Calculated properties

bare Ru(0001), C atom (bonded to 3 H and N; one of 2 alike) of intact adsorbed SiMe3(NMe2), coverage 0.99 per nm² / r2SCAN on r2SCAN+rVV10 geometries / Bader charge of C (ground state): 0.27 e / Bader charge of C (with the core hole, counting its charge): -0.80 e / adsorbate's gain of Bader electrons with the core hole (which overstates the charge transfer): 0.46
reaction Ir(CH3C(O)CC(CH3)O)(acac)2* → Ir(acac)2* + CH3C(O)CC(CH3)O* on Ir(111), acac: acetylacetonate / optB88-vdW//rev-vdW-DF2 (remark: the same calculation in rev-vdW-DF2 missed its lab check) / activation barrier from the adsorbed reactant: 0.67 eV
alpha-quartz silicon(IV) oxide (P3221), Zr(Si)–O(i) center, q = -1, point group C1 / PBEsol at r2SCAN's lattice / bond length O-Si (at the defect): 1.787 Å
gaseous HfCpCl⁻, doublet, anion of: chloro(cyclopentadienyl)hafnium / PBE0-D3(BJ)//ωB97X-D3(BJ) / electronic energy of the quartet relative to the doublet: 0.11 eV
polar o-HfO2 with 6.25% of the cations replaced by Ca and 3.12% of the O sites left vacant as compensation, biaxially strained (0%) (001) film, one Hf30Ca2O62 special quasi-random supercell, monodomain state, direction 1 the long axis and direction 3 the polar axis, with P measured from fluorite / DFT (LDA) (remark: not checked against measurements) / elastic constant C44: 87 GPa / elastic constant C55: 84 GPa / elastic constant C66: 117 GPa
Mn substituting for Al at the (211) twin boundary in θ-CuAl2, 1.36 solute atoms per nm² / PBEsol + Landauer transport (remark: the same calculation in r2SCAN missed its lab check on pure metals' clean boundaries; may include another fault beside the boundary; what a magnetic solute adds depends strongly on the functional; may not be converged) / specific resistance of one spin channel alone (spin up): 2.04 fΩ m² / specific resistance of one spin channel alone (spin down): 1.94 fΩ m²
beta-trisilicon tetranitride (P63/m), As(N) defect, charge +1, spin 1/2, on the N site with 3 Si at a mean 1.73 Å, about C3h symmetry, nucleus: As with 3 Si at 2.18 Å, part of the defect and with the most spin / DD-PBE0 on HSE06 geometries (remark: this charge is never the stable one; the isotropic part lacks core polarization) / isotropic ⁷⁵As hyperfine coupling a: 131 MHz / axial ⁷⁵As hyperfine coupling b (A∥ = a + 2b): 256 MHz
the reaction CH3CCHCCH* → CH2CCHCCH* + H* on Al/Co-terminated CoAl(110) / r2SCAN+rVV10//rev-vdW-DF2 (remark: not checked against measurements; the slab's lower magnetic state isn't used) / reaction energy (each species adsorbed separately): -0.46 eV
indium gallium zinc oxide (InGaZnO4) (P2/m), Se(O) defect, Ga and Zn ordered in rows, charge +3, spin 1/2, on the O site with 1 Ga and 3 In at a mean 2.15 Å, about C1 symmetry, nucleus: O with 1 Zn at 2.00 Å, 2 In at 2.18 to 2.19 Å and 1 Se at 2.28 Å, 2.28 Å from the atom with the most spin / r2SCAN on HSE06 geometries (remark: this charge is never the stable one; in a test radical the isotropic part was over 25% off the all-electron value) / isotropic ¹⁷O hyperfine coupling a: -120 MHz / axial ¹⁷O hyperfine coupling b (A∥ = a + 2b): -50.3 MHz
clean m-HfO2(-111), surface O atom (bonded to 2 Hf, and to C of the adsorbate; level with the adsorbate-free surface's top heavy atom) beside intact adsorbed acetylacetone (enol), at a coverage of 0.76/nm² / r2SCAN+rVV10 (remark: at best metastable, as a reacted form is lower) / shortest bond length O-Hf: 2.12 Å / longest bond length O-Hf: 2.21 Å / bond length O-C (to the adsorbate): 1.40 Å
the asymmetric 81° grain boundary (4 -1 -3)/(2 -1 -15) in D023 Al3Zr / DFT (r2SCAN) / radius of the largest interstitial hole, to the nearest nucleus: 2.37 Å
CoCp(CO)2 adsorbed on bare TiN(100), coverage 0.86 per nm², intact / r2SCAN+rVV10 (remark: partly dissociated, with a bond stretched by over 18%) / shortest bond from adsorbate Co to surface Ti: 2.69 Å / shortest bond from adsorbate C to surface Ti: 2.31 Å / shortest bond from adsorbate Co to surface N: 1.93 Å / largest change in Co-C bond length on adsorption: 1.539 Å / largest change in C-C bond length on adsorption: -0.066 Å / largest change in C-O bond length on adsorption: 0.016 Å
single W adatom on the Ta_0.75Sn_0.25 top layer of Ta(110) / RPBE (remark: not checked against measurements; the added element's arrangement is assumed) / hopping diffusion barrier in the easiest direction: 1.441 eV / barrier for exchange with a surface atom: 0.793 eV
Mg2Cu intermetallic (Fddd), r²SCAN geometry, a < b < c setting / DFT (r2SCAN) / product ρλ of resistivity and mean free path (constant mean free path, along a): 12.1 ×10⁻¹⁶ Ω m² / product ρλ of resistivity and mean free path (constant mean free path, along b): 13.9 ×10⁻¹⁶ Ω m² / product ρλ of resistivity and mean free path (constant mean free path, along c): 17.2 ×10⁻¹⁶ Ω m² / product ρλ of resistivity and mean free path (constant mean free path, from the conductivity's mean over directions): 14.1 ×10⁻¹⁶ Ω m²
initially bare Cu(110), after adsorbing 16.7 S per nm², 0.72 nm² cell / r2SCAN+rVV10 (remark: a rebuilt layer, which a real surface needn't reach; from a provisional projection) / mean ICOHP of the intact back bonds to Cu before the modification (surface Cu bonded to 1 S of the added atoms): -0.84 eV / mean ICOHP of the intact back bonds to Cu after the modification (surface Cu bonded to 1 S of the added atoms): -0.82 eV
tetra-auricupride (AuCu) / RPBE + Boltzmann transport with electron-phonon scattering (remark: the same calculation in r2SCAN missed its lab check on Hall coefficients for a constant mean free path; the lattice has imaginary phonons at 295 K in one or more functionals) / ordinary weak-field Hall coefficient at 295 K (negative if electron-like) (field along a): -0.502 ×10⁻¹⁰ m³/C / ordinary weak-field Hall coefficient at 295 K (negative if electron-like) (field along c): -0.122 ×10⁻¹⁰ m³/C / ordinary weak-field Hall coefficient at 295 K (negative if electron-like) (averaged over directions): -0.375 ×10⁻¹⁰ m³/C / phonon-limited Hall mobility at 295 K (from the means over directions): 11 cm²/(V s)
InF3(01-12) facet, reaction In(py)* + pyridine(g) → In(py)2* (py = pyridine) at a top In atom (originally bonded to 6 F), 1.17 nm^2 surface supercell / r2SCAN+rVV10 (remark: not checked against measurements; a state may be metastable; crowded by its periodic images) / reaction energy of the ligand's uptake: -0.74 eV
amorphous In-Ga-Zn oxide (In:Ga:Zn = 1:1:4), O atom (bonded to 3 In and 1 Zn; 3.21 Å from the defect) at an O vacancy (charge +2; the missing O was bonded to 1 In, 1 Ga and 1 Zn; nearest metals In at 2.2 Å, Zn at 2.3 Å, Ga at 2.8 Å, Zn at 3.1 Å and Zn at 3.4 Å) / HSE06 on r2SCAN geometries (remark: such values missed their lab check; a learned potential made the glass) / quadrupole coupling C_Q of ¹⁷O: 1.72 MHz
hydroxylated m-ZrO2(-111) with 4.5 bridging OH/nm², reaction O-H* + MoCp2H2 → O-MoH(C5H5)2* + H2 (MoCp2H2 = bis(cyclopentadienyl)dihydridomolybdenum), simulation cell cross-section 1.33 nm² / optB88-vdW//r2SCAN+rVV10 (remark: not checked against measurements) / reaction energy (from the separated reactants to the adsorbed products): -0.94 eV / reaction energy (from the separated reactants to the separated products): -0.79 eV / desorption energy of the gaseous product: 0.15 eV
the gas-phase reaction [Ag(NH2)]2 → 2 Ag(NH2) / CCSD(T)//PBE0-D3(BJ) (remark: not checked against measurements) / dissociation enthalpy at 298 K: 189.8 kJ/mol
W(110)-supported Pd4 cluster, without surface reaction / r2SCAN+rVV10 (remark: this method missed its lab check) / energy of the heaped or upright form less the flat-lying form: 2.25 eV
gas-phase reaction Mo(CO)5 + Si(NH2)(OSiH3)3 → MoH(NHSi(OSiH3)3)(CO)5, second reactant: a molecular model of an amino group on oxide; surface modeled: silicon oxynitride / transition-state theory with Eckart tunneling on PBE0-D3(BJ)//ωB97X-D3(BJ) (remark: not checked against measurements; the pair has a much lower bound form, so the molecule may stay on the site instead) / log10 of the rate constant in cm³ molecule⁻¹ s⁻¹ (100 °C, high-pressure limit): -27.6 / log10 of the rate constant in cm³ molecule⁻¹ s⁻¹ (200 °C, high-pressure limit): -25.3 / log10 of the rate constant in cm³ molecule⁻¹ s⁻¹ (300 °C, high-pressure limit): -23.7 / log10 of the rate constant in cm³ molecule⁻¹ s⁻¹ (400 °C, high-pressure limit): -22.6
N vacancy near the interface of Si3N4 on the polar faces of GaN, 3.9 Å into GaN from interface 1, Ga-face GaN (0001) / Si3N4, 4-fold Ga coordination / hybrid DFT (HSE06) (remark: one site in one model; this method missed its lab check) / effective correlation energy U (charge +2): -0.10 eV / effective correlation energy U (charge +1): 2.41 eV / effective correlation energy U (charge 0): 0.28 eV
bare, unpassivated (10-10) AlN, surface Al atom (bonded to 3 N, and to Cl of the adsorbate; level with the adsorbate-free surface's top heavy atom; Al-N 1.78 to 1.90 Å, Al-adsorbate Cl 2.36 Å; one of 2 alike) beside intact adsorbed HfCl4, at a coverage of 1.08/nm² / HSE06 ΔSCF on r2SCAN+rVV10 geometries (remark: its lab check passed, but had no case like this; its calibration, in a metal, may not carry over) / core-level Al 2p3/2 binding energy (from the vacuum level of the adsorbate-free surface, calibrated to one measured line): 78.00 eV
the aqueous cleavage of the Si-O bond of Si(OH)3-OHf(OH)3 (a cluster model of a silicate of Hf) by acid hydrolysis with H3O⁺, 3 further explicit waters, etchant at 1 mol/L, associative path / PBE0-D3(BJ)/SMD//B3LYP-D4 (remark: this method missed its lab check; includes the metal's uptake of water; the metal may hold too few waters; forms with a further bridge, which can be much lower, were left out) / Gibbs energy of the product complex relative to the separated reactants (25 °C): -27.6 kJ/mol
gas-phase dissociation ZnMe2(NH3) → ZnMe(NH3) + CH3 / B2GP-PLYP-D3(BJ)//ωB97X-D3(BJ) (remark: not checked against measurements) / bond dissociation energy at 0 K: 3.11 eV
surface step SiCl(ads) → Cl(ads) + Si(ads) on Mo3Si(110) with Si termination / optB88-vdW//rev-vdW-DF2 (remark: the same calculation in rev-vdW-DF2 missed its lab check) / activation barrier from the adsorbed reactant: 0.27 eV
Ge-doped antipolar orthorhombic Pbca Hf0.5Zr0.5O2 with 6.25% of the cation sites occupied by Ge, lattice-matched to the polar phase's (001) plane under 0% biaxial strain, own minimum-energy orientation, cation disorder from a single Hf15Zr15Ge2O64 SQS / r2SCAN+rVV10 / effective coordination number of O: 3.4 / mean bond length of O: 2.124 Å
amorphous Ga2O3, Ga atom (bonded to 5 O at 1.83 to 2.06 Å), defect-free, quenched sample 3 / HSE06 on r2SCAN geometries (remark: such values missed their lab check; a learned potential made the glass) / quadrupole coupling C_Q of ⁷¹Ga: -11.8 MHz
isolated neutral Ni–Rh atom pair, ΔE = E_pair − ΣE_atom, lowest electronic state identified / scalar-relativistic Hartree-Fock (remark: not checked against measurements) / interaction energy (0.3 Å apart): 8036.2 eV / interaction energy (0.35 Å apart): 5399.5 eV / interaction energy (0.4 Å apart): 3740.1 eV / interaction energy (0.45 Å apart): 2675.8 eV / interaction energy (0.5 Å apart): 1968.1 eV / interaction energy (0.6 Å apart): 1033.3 eV
clean Si(100)-p(2×2) with buckled dimers, surface Si atom (bonded to 3 Si, and to N of the adsorbate; 0.4 Å below the adsorbate-free surface's top heavy atom; one of 2 alike) beside intact adsorbed N2O, at a coverage of 0.85/nm² / r2SCAN ΔSCF on r2SCAN+rVV10 geometries (remark: at best metastable, as a reacted form is lower) / core-level Si 2p3/2 binding energy (from the vacuum level of the adsorbate-free surface, calibrated to one measured line): 104.51 eV / core-level Si 2p3/2 binding-energy shift (relative to the substrate's own line): 0.27 eV / initial-state part of the Si 2p3/2 shift (relative to the substrate's own line): 0.10 eV / final-state (screening) part of the Si 2p3/2 shift (relative to the substrate's own line): 0.17 eV
4H-carborundum, F(C)–N(C) center, 4H polytype, charge +1, spin 1/2, on the hexagonal site of C and the quasi-cubic site of C, about C1 symmetry, nucleus: F with 1 Si at 1.61 Å, part of the defect, 2.24 Å from the atom with the most spin / r2SCAN on HSE06 geometries (remark: this charge is never the stable one) / net spin on the atom (in its Voronoi cell): 0.051 electrons